Task: estimate the GGA-PBEsol result for Ti substituting for Ni at the coincidence interface of Si-terminated NiSi2(111) with O-terminated α-quartz SiO2(0001) (A = 0.88 nm² per solute, coincidence lattice of 7:4 surface meshes, azimuthal rotation 19.1°, SiO2 strained by 2.4% and 2.4%) (remark: not checked against measurements; an idealized interface, with no sites tried inside the SiO2; the partner has distorted; the two sides sheared, so it depends on the coverage).
Answer: segregation energy from its most stable form, off the lattice sites beside an empty Ni site, in bulk NiSi2 (negative if bound) (most stable site) -1.60 eV